Computed values

[r2SCAN+rVV10] Cl adsorbed on clean Cu(110), coverage 1.4 nm⁻², surface area of 0.72 nm² per cell (remark: from a provisional projection): mean Cl-Cu ICOHP for added Cl bonded to 2 Cu = -1.80 eV, mean Cl-Cu bond order (ICOBI) for added Cl bonded to 2 Cu = 0.24